Task: estimate the evGW@r2SCAN result for Sb2SSeTe (P2_1/m, No. 11) (+1% (010) biaxial strain).
Answer: calculated smallest direct gap 0.654 eV